First-principles data

r²SCAN gives Ni2SSe (space group P-4m2) (on the lattice of Pt2SSe) (remark: doubtful: the cells may be in different spin or electronic states, so their differences needn't come from the stated change) an electronic density of states near the Fermi level (within about 0.2 eV) of 0.670 states/eV per atom and an average vF of 2.099 10⁵ m/s.
HSE predicts that AuSn₄P₂ (space group C2/m) has a ΔHf of 0.02 eV atom⁻¹.
r²SCAN predicts that defect chalcopyrite HgGa2Te4 (space group I-4) has a mean atomic volume of 32.7 Å^3/atom.
HSE gives YMnFeGe2 (space group I-4m2) (-0.75% biaxial strain in the (001) plane) an electronic density of states near the Fermi level (within about 0.2 eV) of 0.393 states/eV per atom, a DOS spin polarization near EF of -20.25 % and a max. atomic spin moment ms of 3.545 μ_B.
r²SCAN predicts that Ag₂AuIn (space group P4/mmm) has a B0 of 102 GPa.
vdW-DF3-opt2 gives Au₃Cu₄In₂ (space group C2/m) an electronic density of states near the Fermi level (within about 0.2 eV) of 0.290 states/eV per atom.
r²SCAN gives UCu₅ (space group F4̄3m) an a-axis length of 6.955 angstrom, a density of 10.97 g/cm^3 and an average nearest-neighbor distance of 2.584 angstrom. Experimentally, it has a = 7.03 Å (C15b) and a density of 10.61 g/cm³ (face-centered cubic).
HSE gives Au₂AlAsSe₄ (space group I4̄) a ΔHf of -0.20 eV atom⁻¹.